DFT results

Crystal & System & Theory & Remark & A$_{iso}$(¹¹⁵In) [MHz] & Principal hyperfine parameter A$_{ii}$ of ¹¹⁵In (smallest in magnitude) [MHz] & Intermediate-magnitude principal value of the ¹¹⁵In hyperfine tensor [MHz] & ¹¹⁵In A-tensor principal value (largest by absolute value) [MHz] \\
\hline
amorphous InGaZnO4 of low density (4.75 g/cm³) & In atom (neighbours O at 2.09, 2.09, 2.13 and 2.13 Å; nearest metal Zn at 3.16 Å; 1.95 Å from the defect) at an O vacancy (charge +1; the missing O was bonded to 2 In and 1 Ga; nearest metals Ga at 1.7 Å, In at 2.0 Å, In at 2.3 Å, Ga at 3.3 Å and Zn at 3.8 Å) & r2SCAN & not checked against measurements; a learned potential made the glass; this method's Ga and In couplings were 30 to 70% too small in two measured radicals; the isotropic part lacks core polarization; this form is never the stable one in HSE06 & 1149 & 1104 & 1112 & 1232 \\